{"formula": "antipolar Pbca-Hf0.5Zr0.5O2 with 6.25% of the host cations replaced by yttrium and 1.56% of the oxygen sites left vacant to compensate", "case": "εxx = εyy = +1% referred to the polar phase's (001) plane, this phase's own lowest-energy orientation, one SQS realization, Hf15Zr15Y2O63", "xc": "DFT-PBEsol", "remark": "not checked against measurements", "energy relative to the polar Pca21 film [meV per formula unit]": -13.5}
{"formula": "tetragonal Hf0.5Zr0.5O2:Si (P42/nmc, Si at 6.25% of cations)", "case": "εxx = εyy = -2% referred to the polar phase's (111) plane, this phase's own lowest-energy orientation, one SQS realization, Hf15Zr15Si2O64", "xc": "HSE06 on r²SCAN+rVV10 geometries", "remark": "the same calculation in r2SCAN+rVV10 missed its lab check; the tetragonal cell is distorted, and is tetragonal only on average", "energy relative to the polar Pca21 film [meV per formula unit]": -67.3}
{"formula": "monoclinic ZrO2, space group P21/c, with Si substituted on 6.25% of the cation sublattice", "case": "εxx = εyy = -2% referred to the polar phase's (111) plane, this phase's own lowest-energy orientation, one SQS realization, Zr30Si2O64", "xc": "r²SCAN+rVV10", "remark": "not checked against measurements; the polar phase is strongly distorted; the monoclinic phase is strongly distorted", "energy relative to the polar Pca21 film [meV per formula unit]": -6.9}
{"formula": "polar orthorhombic (Pca21) HfO2 with Ce on 6.25% of the cation sites", "case": "clamped to the polar phase's (001) plane at -1% biaxial strain, in its own lowest orientation, one quasi-random Hf30Ce2O64 cell", "xc": "DFT-PBEsol", "remark": "not checked against measurements", "energy relative to the polar Pca21 film [meV per formula unit]": 0.0}
{"formula": "P42/nmc-phase ZrO2 whose cation sites are 3.12% Ca and whose O sites are 1.56% vacant, the vacancies compensating the dopant", "case": "εxx = εyy = 0% referred to the polar phase's (001) plane, this phase's own lowest-energy orientation, one SQS realization, Zr31CaO63", "xc": "r²SCAN+rVV10", "remark": "this method missed its lab check", "energy relative to the polar Pca21 film [meV per formula unit]": 21.0}
{"formula": "monoclinic polymorph of Hf0.5Zr0.5O2 (space group P21/c)", "case": "εxx = εyy = -1% referred to the polar phase's (001) plane, this phase's own lowest-energy orientation, one SQS realization, Hf16Zr16O64", "xc": "r²SCAN+rVV10", "remark": "not checked against measurements", "energy relative to the polar Pca21 film [meV per formula unit]": -31.8}
{"formula": "tetragonal polymorph of ZrO2 (P42/nmc)", "case": "pinned to the (001) surface mesh of the polar phase at -3% biaxial strain, own lowest-energy film orientation", "xc": "DFT (LDA)", "remark": "the same calculation in r2SCAN+rVV10 missed its lab check", "energy relative to the polar Pca21 film [meV per formula unit]": -30.6}
{"formula": "antipolar Pbca-ZrO2 with 3.12% of the host cations replaced by barium and 1.56% of the oxygen sites left vacant to compensate", "case": "εxx = εyy = 0% referred to the polar phase's (111) plane, this phase's own lowest-energy orientation, one SQS realization, Zr31BaO63", "xc": "DFT-PBEsol", "remark": "not checked against measurements", "energy relative to the polar Pca21 film [meV per formula unit]": -10.8}
{"formula": "polar orthorhombic (Pca21) ZrO2 with Gd on 6.25% of the cation sites and compensating vacancies on 1.56% of the O sites", "case": "clamped to the polar phase's (111) plane at -1% biaxial strain, in its own lowest orientation, one quasi-random Zr30Gd2O63 cell", "xc": "DFT (LDA)", "remark": "not checked against measurements", "energy relative to the polar Pca21 film [meV per formula unit]": -0.6}
{"formula": "Ba-doped monoclinic HfO2 (P21/c) with Ba on 3.12% of cation sites and charge-compensating vacancies on 1.56% of O sites", "case": "εxx = εyy = -1% referred to the polar phase's (111) plane, this phase's own lowest-energy orientation, one SQS realization, Hf31BaO63", "xc": "r²SCAN+rVV10", "remark": "not checked against measurements", "energy relative to the polar Pca21 film [meV per formula unit]": 42.4}
{"formula": "tetragonal HfO2:Ti (P42/nmc, Ti at 6.25% of cations)", "case": "εxx = εyy = +2% referred to the polar phase's (111) plane, this phase's own lowest-energy orientation, one SQS realization, Hf30Ti2O64", "xc": "HSE06 on r²SCAN+rVV10 geometries", "remark": "the same calculation in r2SCAN+rVV10 missed its lab check; the tetragonal cell is distorted, and is tetragonal only on average", "energy relative to the polar Pca21 film [meV per formula unit]": 35.6}
{"formula": "tetragonal polymorph of HfO2 (P42/nmc)", "case": "pinned to the (111) surface mesh of the polar phase at 0% biaxial strain, own lowest-energy film orientation", "xc": "DFT (LDA)", "remark": "the same calculation in r2SCAN+rVV10 missed its lab check", "energy relative to the polar Pca21 film [meV per formula unit]": 69.6}
{"formula": "Mg-doped monoclinic HfO2 (P21/c) with Mg on 3.12% of cation sites and charge-compensating vacancies on 1.56% of O sites", "case": "εxx = εyy = 0% referred to the polar phase's (001) plane, this phase's own lowest-energy orientation, one SQS realization, Hf31MgO63", "xc": "DFT-PBEsol", "remark": "not checked against measurements", "energy relative to the polar Pca21 film [meV per formula unit]": -53.3}
{"formula": "antipolar Pbca-HfO2 with 3.12% of the host cations replaced by calcium and 1.56% of the oxygen sites left vacant to compensate", "case": "εxx = εyy = 0% referred to the polar phase's (001) plane, this phase's own lowest-energy orientation, one SQS realization, Hf31CaO63", "xc": "r²SCAN+rVV10", "remark": "not checked against measurements", "energy relative to the polar Pca21 film [meV per formula unit]": -16.4}
{"formula": "tetragonal ZrO2:Ge (P42/nmc, Ge at 6.25% of cations)", "case": "εxx = εyy = +2% referred to the polar phase's (001) plane, this phase's own lowest-energy orientation, one SQS realization, Zr30Ge2O64", "xc": "DFT-PBEsol", "remark": "the same calculation in r2SCAN+rVV10 missed its lab check; the tetragonal cell is distorted, and is tetragonal only on average", "energy relative to the polar Pca21 film [meV per formula unit]": -17.2}
{"formula": "antipolar orthorhombic (Pbca) Hf0.5Zr0.5O2 with Ge on 6.25% of the cation sites", "case": "clamped to the polar phase's (001) plane at -3% biaxial strain, in its own lowest orientation, one quasi-random Hf15Zr15Ge2O64 cell", "xc": "DFT-PBEsol", "remark": "not checked against measurements", "energy relative to the polar Pca21 film [meV per formula unit]": -51.3}
{"formula": "antipolar orthorhombic (Pbca) Hf0.5Zr0.5O2 with La on 6.25% of the cation sites and compensating vacancies on 1.56% of the O sites", "case": "clamped to the polar phase's (001) plane at +2% biaxial strain, in its own lowest orientation, one quasi-random Hf15Zr15La2O63 cell", "xc": "DFT (LDA)", "remark": "not checked against measurements", "energy relative to the polar Pca21 film [meV per formula unit]": -20.7}
{"formula": "P42/nmc-phase Hf0.5Zr0.5O2 whose cation sites are 6.25% Ga and whose O sites are 1.56% vacant, the vacancies compensating the dopant", "case": "εxx = εyy = -1% referred to the polar phase's (111) plane, this phase's own lowest-energy orientation, one SQS realization, Hf15Zr15Ga2O63", "xc": "HSE06 on r²SCAN+rVV10 geometries", "remark": "the same calculation in r2SCAN+rVV10 missed its lab check; the tetragonal cell is distorted, and is tetragonal only on average", "energy relative to the polar Pca21 film [meV per formula unit]": 3.4}
{"formula": "antipolar Pbca-ZrO2 with 6.25% of the host cations replaced by scandium and 1.56% of the oxygen sites left vacant to compensate", "case": "εxx = εyy = -2% referred to the polar phase's (001) plane, this phase's own lowest-energy orientation, one SQS realization, Zr30Sc2O63", "xc": "HSE06 on r²SCAN+rVV10 geometries", "remark": "not checked against measurements", "energy relative to the polar Pca21 film [meV per formula unit]": -32.0}
{"formula": "Ca-doped polar orthorhombic Hf0.5Zr0.5O2 (Pca2₁) with Ca on 3.12% of cation sites and charge-compensating vacancies on 1.56% of O sites", "case": "εxx = εyy = -1% referred to the polar phase's (001) plane, this phase's own lowest-energy orientation, one SQS realization, Zr16Hf15CaO63", "xc": "HSE06 on r²SCAN+rVV10 geometries", "remark": "not checked against measurements", "energy relative to the polar Pca21 film [meV per formula unit]": 0.0}
{"formula": "P42/nmc-phase HfO2 whose cation sites are 6.25% Al and whose O sites are 1.56% vacant, the vacancies compensating the dopant", "case": "εxx = εyy = -1% referred to the polar phase's (111) plane, this phase's own lowest-energy orientation, one SQS realization, Hf30Al2O63", "xc": "DFT (LDA)", "remark": "the same calculation in r2SCAN+rVV10 missed its lab check; the tetragonal cell is distorted, and is tetragonal only on average", "energy relative to the polar Pca21 film [meV per formula unit]": 10.8}
{"formula": "antipolar Pbca-ZrO2 with 3.12% of the host cations replaced by magnesium and 1.56% of the oxygen sites left vacant to compensate", "case": "εxx = εyy = 0% referred to the polar phase's (001) plane, this phase's own lowest-energy orientation, one SQS realization, Zr31MgO63", "xc": "HSE06 on r²SCAN+rVV10 geometries", "remark": "not checked against measurements", "energy relative to the polar Pca21 film [meV per formula unit]": -3.1}
{"formula": "Ti-substituted Pca2₁ Hf0.5Zr0.5O2, 6.25% of cation sites", "case": "εxx = εyy = -3% referred to the polar phase's (001) plane, this phase's own lowest-energy orientation, one SQS realization, Hf15Zr15Ti2O64", "xc": "DFT-PBEsol", "remark": "not checked against measurements", "energy relative to the polar Pca21 film [meV per formula unit]": -59.1}
{"formula": "Sc-doped polar orthorhombic Hf0.5Zr0.5O2 (Pca2₁) with Sc on 6.25% of cation sites and charge-compensating vacancies on 1.56% of O sites", "case": "εxx = εyy = -2% referred to the polar phase's (001) plane, this phase's own lowest-energy orientation, one SQS realization, Hf15Zr15Sc2O63", "xc": "DFT-PBEsol", "remark": "not checked against measurements", "energy relative to the polar Pca21 film [meV per formula unit]": -24.3}